When N vacancy close to the Si(001)/Si4O5N2 interface (4.1 Å into the amorphous Si4O5N2 from interface 1, at a site bonded to 3 Si) is calculated with TASK (remark: one site in one model; shallow levels aren't counted; the defect moves or rebonds away from this site; includes a wider rearrangement of the stack), the energetically favored charge state with EF at the VBM of silicon is 1 e and the defect charge state with the Fermi level at the Si conduction band edge is 0.00 e.

When an O vacancy near the interface of HfO2/SiO2 on Si(110) (4.8 Å into the amorphous HfO2 from interface 2, the first interface of SiO2 with HfO2, at a site bonded to 3 Hf) is calculated with HSE06 (remark: one site in one model; shallow levels aren't counted; a lower structure may be missing), the energetically favored charge state with EF at the VBM of silicon is 2 e and the defect charge state with the Fermi level at the Si conduction band edge is 1 e.

We ran r²SCAN on H interstitial near the interfaces of Hf0.5Zr0.5O2 on SiO2 on Si(001) (0.3 Å into the amorphous SiO2 from interface 4, the lower (001) face of Si against SiO2, bonded to 1 O at charge +1, bonded to 1 Si at charge -1) (remark: one site in one model; shallow levels aren't counted; its depth differs with its charge) and found that its energetically favored charge state with EF at the VBM of silicon is 1 e and its defect charge state with the Fermi level at the Si conduction band edge is -1 e.

When a normal near-interfacial Si-Si bond (H added) in SiO2-on-Si(001) model 3 (1.6 Å into the Si from interface 1) is calculated with HISS (remark: one site in one model; shallow levels aren't counted; the passivant doesn't stay bonded at the defect; the defect moves or rebonds away from this site), the energetically favored charge state with EF at the VBM of silicon is 1 e and the defect charge state with the Fermi level at the Si conduction band edge is -1 e.

We ran TASK on interstitial H near the interface of HfO2 on Si(001) (3.7 Å into the Si from interface 1, the upper (001) face of Si against HfO2, bonded to 2 Si at charge +1, bonded to 1 Si at charge -1) (remark: one site in one model; shallow levels aren't counted; its depth differs with its charge) and found that its energetically favored charge state with EF at the VBM of silicon is 1 e and its defect charge state with the Fermi level at the Si conduction band edge is -1 e.